Calculated properties

| Formula | Space group | System | Theory | Result |
|---|---|---|---|---|
| W3Si4O8S6 | C2/m | - | r2SCAN+rVV10 | heat of formation -2.10 eV per atom |
| orthorhombic I14 Ni1 Pt6 | Cmce, #64 | - | r²SCAN | heat of formation -0.17 eV per atom |
| orthorhombic Be2 Mo1 O4 | Pnma, #62 | - | r²SCAN | volume per atom 9.8 Å³ per atom |
| Ba4CaCo2N4 | P21/c | temperature: 300 | r²SCAN | 4-phonon to total scattering rate ratio for heat-carrying modes (phonon BTE, r2SCAN, 300 K) 9.4 %; phonon MFP at 50% of cumulative κL at 300 K from the Boltzmann transport equation with r2SCAN 40.3 nm |